Simulation summary

Within DFT-LDA, YAgSeS (P3m1) (1 + 1 superlattice) is found to have an average ε∞ of 7.948, a n∞ (orientational average) of 2.819 and a refractive index difference ne − no of -0.013.
Na2In3Br4Cl (C2/m) was studied in DFT (PBEsol), where its average ε∞ equals 5.138 and its n∞ (orientational average) equals 2.267.
Within N12, Hg1 Pb1 S2 (No. 115) (remark: doubtful) is found to have an average ε∞ of 7.548 and a n∞ (orientational average) of 2.747.
Within DFT-LDA, wurtzite-derived Zn2PN3 is found to have an average ε∞ of 5.351 and a n∞ (orientational average) of 2.313.